Calculated properties

[r2SCAN] Zr6CuO in P-1: first-step magnesium uptake by weight of starting material = 7.8 %
[r2SCAN] Y2Sn in Pnma: first-step magnesium uptake by weight of starting material = 2.7 %
[r2SCAN] cubic perovskite SrCoO3: first-step magnesium uptake by weight of starting material = 3.1 %
[r2SCAN] MgWRh2 in P4/mmm: first-step magnesium uptake by weight of starting material = 3.9 %
[r2SCAN+rVV10] chalcopyrite-ordered Ga2SbAs: first-step magnesium uptake by weight of starting material = 10.8 %
[r2SCAN] MgZrGa2 in P4/mmm: first-step magnesium uptake by weight of starting material = 2.4 %